Calculated properties

Task: estimate the DFT-HSE06 result for Sr2Zr3O8(110) [C2/m] (11.2 Å thick).
Answer: average nearest-neighbor distance 2.078 angstrom, z_max − z_min of the slab's atomic positions 9.798 angstrom and shortest interatomic distance 1.863 angstrom

Q: What does AM05 give for Ni5Si(010) [Cmmm] (20.4 Å thick) (remark: doubtful: it includes the strain energy of another functional's geometry)?
A: The surface formation energy is 2.86 J/m².